When Ta substituting for Hf (Ta_Hf) in hafnium nitride (HfN) (space group Fm-3m) is calculated with optB86b-vdW on r2SCAN geometries (remark: not checked against measurements), the solution energy of Ta relative to bulk Ta and bulk Hf is 1.62 eV.
We ran DFT (LDA) on vacancy-compensated Mg-doped Pca2₁ Hf0.5Zr0.5O2, Mg on 3.12% of cation sites and vacancies on 1.56% of O sites ((111)-oriented film at 0% biaxial strain, single Zr16Hf15MgO63 special quasirandom structure) (remark: not checked against measurements) and found that its lattice parameter a is 5.189 Å, its unit-cell dimension along the b axis is 5.004 Å and its c-axis lattice constant is 5.023 Å.
We ran DFT-HSE06 on polar orthorhombic (Pca21) ZrO2 with Sm on 18.8% of the cation sites and compensating vacancies on 4.69% of the O sites (stress-free, one quasi-random Zr26Sm6O61 cell, single domain, axis 1 the long one and 3 along the polarization as counted from fluorite) (remark: not checked against measurements; the polar phase is strongly distorted) and found that its elastic stiffness coefficient c44 (Voigt notation) is 66 GPa, its elastic stiffness coefficient c55 (Voigt notation) is 52 GPa and its elastic stiffness coefficient c66 (Voigt notation) is 66 GPa.
When tantalum solute at the Σ3[1-10](112) symmetrical tilt grain boundary in body-centered cubic molybdenum (A = 0.73 nm² per solute) is calculated with RPBE (remark: only its sign in r2SCAN was checked against measurements), the Rice-Wang ΔW_sep per solute, most favorable free-surface site on either side of the fracture (< 0 embrittling) is -0.01 eV.
When O at a subsurface interstitial site of Si-terminated CoSi2(111) (2.0 oxygen atoms per nm², in the most stable of the sites lying up to 2.58 Å under the surface) is calculated with r2SCAN+rVV10 on rescaled rev-vdW-DF2 geometries (remark: the same calculation in rev-vdW-DF2 missed its lab check on pure metals; the thin clean slab is slightly more stable with its upper planes slid), the absorption energy (O referenced to gas-phase H2O − H2, negative = exothermic) is 1.40 eV and the relative energy (on-surface oxygen taken as zero) is 1.54 eV.
We ran r2SCAN+rVV10 on AsH3 adsorbed on bare bixbyite Y2O3(111) (coverage 0.52 per nm², intact) (remark: at best metastable, as a reacted form is lower in r2SCAN+rVV10) and found that its surface distortion energy is 0.02 eV, its adsorbate contribution to the deformation energy is 0.02 eV, its interaction term of the adsorption energy, with adsorbate and surface in their deformed geometries is -0.62 eV, its nonlocal dispersion contribution to the adsorption energy is -0.17 eV, its ΔZPE_ads is 0.05 eV and its highest harmonic ν̃ of the adsorbate is 2270 cm⁻¹.
We ran r2SCAN+rVV10 on the etch step CCl4(g) → CCl3 (on 4 Cu) + Cl (on 4 Cu), where the CCl3 is held only through its Cl, with no bond from its C to the surface (CCl4 breaking its C-Cl bond) on Cu (100) surface, no adsorbates (in-plane supercell area: 1.01 nm2) (remark: not checked against measurements; a far lower form of the product probably exists) and found that its reaction energy from the separated reactants to the product is -2.17 eV.
We ran DFT-HSE06 on Cl substituting for C (Cl_C) in beta-silicon carbide (3C polytype, charge +2, spin 1/2, about Td symmetry, nucleus: Cl with 4 Si at 2.30 to 2.31 Å, part of the defect, 2.3 Å from the atom with the most spin) (remark: the cell is far too small for this state; the isotropic part lacks core polarization; in a test radical the isotropic part was over 25% off the all-electron value) and found that its ³⁵Cl isotropic hyperfine coupling constant is 98.5 MHz and its anisotropic ³⁵Cl hyperfine parameter b (A∥ = a + 2b) is 0.00 MHz.
When a Si atom (bonded to 4 O at 1.56 to 1.73 Å; 4.8 Å into the amorphous Al2SiO5 from the interface at the N face (000-1) of GaN) in a stack of Al2SiO5 on GaN(0001) is calculated with PBEsol ΔSCF on HSE06 geometries (remark: atoms' shifts narrowly missed their lab check; one small model of the interface; the frozen core made Si's shifts 12% too large in test molecules), the E_B − ⟨E_B⟩ for Si 2p (average taken inside the amorphous Al2SiO5) is -0.12 eV, the initial-state component of the silicon 2p chemical shift from the mean peak position inside the amorphous Al2SiO5 is -0.08 eV and the electronic relaxation contribution to the Si 2p BE shift from the average over interior silicon atoms of the amorphous Al2SiO5 is -0.04 eV.
We ran HSE06-D3//r2SCAN+rVV10 on acetone adsorbed on bare α-MoO3(010) (non-dissociative adsorption, θ = 0.77 nm⁻²) and found that its ΔE_ads (negative means binding) is -0.43 eV.
When gaseous PI (name: phosphorus monoiodide) is calculated with ωB97M-V//ωB97X-D3(BJ), the E(cation, optimized) − E(cation, neutral geometry) is -0.11 eV and the energy change of the anion on relaxation from the neutral geometry is -0.12 eV.
When the IrF6* + H* → IrF5* + HF* step on the (111) surface of Ir is calculated with harmonic transition-state theory on rev-vdW-DF2 (remark: this method missed its lab check on barriers; the saddle is only one stage's, and another may be higher; DFT didn't follow the whole path), the log10 of the forward rate constant in site⁻¹ s⁻¹ at 200 °C and unit coverages is 3.7, the log10 of the forward rate constant in site⁻¹ s⁻¹ at 300 °C and unit coverages is 5.2, the log10 of the forward rate constant in site⁻¹ s⁻¹ at 400 °C and unit coverages is 6.3 and the log10 k_b (s⁻¹ per site, unit coverages) at 300 °C is -2.1.
When B on Ga's site next to a vacancy of Ga in wurtzite GaN (space group P63mc) (charge -2, spin 1/2, about C1 symmetry, nucleus: Ga with 4 N at 1.92 to 2.00 Å, 3.26 Å from the atom with the most spin) is calculated with DD-PBE0 on HSE06 geometries, the C_Q(⁶⁹Ga) is -7.41 MHz and the Voronoi atomic spin population ρ is -0.002 electrons.
When the 8-cation-layer CeO2(100) slab (fluorite, Fm-3m) in vacuum (no adsorbates) is calculated with r2SCAN+rVV10 (remark: not checked against measurements), the average bond length in cation layer 1 from the surface (averaged over both surfaces) is 2.247 Å, the average bond length in cation layer 2 from the surface (averaged over both surfaces) is 2.338 Å, the average bond length in cation layer 3 from the surface (averaged over both surfaces) is 2.347 Å and the average bond length in cation layer 4 from the surface (averaged over both surfaces) is 2.349 Å.
We ran DFT-HSE06 on a Si dangling bond (backed by two N and one O) with added Br near the interface of SiO2 on Si3N4 (0.7 Å into the amorphous Si3N4 from interface 2) (remark: one site in one model; the site was built around H, so may be tight; a lower structure may be missing; not checked against measurements) and found that its binding energy of Br relative to a free Br atom (positive if bound), charge state 0 before and after binding is 3.16 eV, its Br binding energy with E_F at midgap of a-Si3N4 (free-atom reference, positive = bound) is 3.16 eV and its detachment energy of bromine as a free atom when the Fermi level lies at the conduction band edge of amorphous Si3N4 is 1.09 eV.
When a C atom (in C4H12NOSi; bonded to 2 H, N and C; one of 2 alike) of the adsorbed product of the step O-SiH2(NEt2)* + N2O → O-SiH(NEt2)(OH)* + N2 (earlier: SiH2(NEt2)2 binds at O-H and loses NEt2 as HNEt2) on (101)-oriented α-cristobalite SiO2 with a single-silanol surface concentration of 4.9 × 10¹⁴ cm⁻² (at a coverage of 0.61/nm²) is calculated with HSE06 ΔSCF on r2SCAN+rVV10 geometries (remark: its lab check passed, but had no case like this; the product may have lower forms), the C 1s binding energy (referenced to the vacuum level of the adsorbate-free surface, calibrated to one measured line) is 291.02 eV.
We ran DFT-PBEsol on nonstoichiometric wurtzite-type Zn0.67Mg0.33O in which 4.17% of the oxygen positions are left empty and uncompensated (stress-free, Zn32Mg16O46 SQS supercell, one configuration) (remark: the same calculation in r2SCAN+rVV10 missed its lab check) and found that its high-frequency dielectric constant perpendicular to the c axis is 4.27 and its out-of-plane optical dielectric constant (parallel to c) is 4.40.
We ran r2SCAN + Boltzmann transport with a constant relaxation time on tantalum tetratelluride (TaTe4) (space group P4/mcc) (r2SCAN-optimized geometry) (remark: this method missed its lab check on Hall coefficients for a constant mean free path; without dispersion, so weakly bound layers or chains may lie too far apart; so anisotropic that a polycrystal's value can lie far from the mean) and found that its initial slope dρ_H/dB of the ordinary Hall resistivity for B ∥ a at 295 K (negative if electron-like) is -6.55 ×10⁻¹⁰ m³/C, its normal Hall coefficient at 295 K in a weak magnetic field parallel to c (negative for n-type conduction) is -34.3 ×10⁻¹⁰ m³/C and its directional mean of the ordinary Hall coefficient for ω_cτ ≪ 1 at 295 K (R_H < 0 for electrons) is -15.8 ×10⁻¹⁰ m³/C.
When N on O's site in a stack of orthorhombic Hf0.5Zr0.5O2 between W(001) electrodes with 6.0 more O per nm² (electrode surface layer at interface 1, local coordination 1×W + 2×Zr, areal concentration 7.5×10¹³ cm⁻²) is calculated with DFT-PBEsol (remark: one site in one model; the defect moves or rebonds away from this site; includes another atom's leaving its site; includes a wider rearrangement of the stack; only its sign was checked against measurements), the ΔSBH for electrons (positive = increase in effective work function) is -0.09 eV.
We ran DFT-PBEsol on wurtzite-structure AlN containing 8.33 at.% calcium and 8.33 at.% germanium relative to total cations (fully relaxed, single Al40Ca4Ge4N48 SQS, single domain) (remark: the same calculation in r2SCAN+rVV10 missed its lab check) and found that its d33 piezoelectric coefficient is 6.9 pm/V, its d31 piezoelectric coefficient is -2.9 pm/V, its d15 piezoelectric coefficient is -4.2 pm/V and its d33,f (clamped film, along c) is 4.91 pm/V.
When the gas-phase reaction Si(CH3)3(NHSi(CH3)3) + SiF(OH)(OSiH3)2 → Si(CH3)3(OSiF(OSiH3)2) + Si(CH3)3(NH2) (second reactant: a molecular model of a silanol beside a fluoride; surface modeled: silica) is calculated with transition-state theory with Eckart tunneling on ωB97M-V//ωB97X-D3(BJ) (remark: not checked against measurements), the log₁₀ reaction probability per collision (100 °C, high-pressure limit) is -16.2, the log₁₀ reaction probability per collision (200 °C, high-pressure limit) is -14.7, the log₁₀ reaction probability per collision (300 °C, high-pressure limit) is -13.8 and the log₁₀ reaction probability per collision (400 °C, high-pressure limit) is -13.1.
When the B interstitial (B_i) in monoclinic hafnium oxide (total magnetization (μB): 0 for q = +1, 1 for q = 0) is calculated with DFT-r2SCAN (remark: one charge is never the lowest (negative U); from an extrapolated curve; such values missed their lab check), the E_rel (q = 0, from the q = +1 geometry) is 1.00 eV and the HR factor, q = 0, starting at the q = +1 geometry is 25.
We ran r2SCAN+rVV10 on isolated Ni atom on substrate-free 1H-MoSe2 single layer with a through-thickness Se divacancy, one Se atom missing from each face at the same lateral site (adatom at its binding site) (remark: this method missed its lab check) and found that its out-of-plane distance from the centre plane of the sheet is 1.77 Å.
When an isolated pair of neutral In and La atoms (lowest electronic state found, spin-unrestricted) is calculated with scalar-relativistic r2SCAN (remark: spin-contaminated, so the true ground state's may differ), the net number of unpaired electrons at 0.6 Å is 2.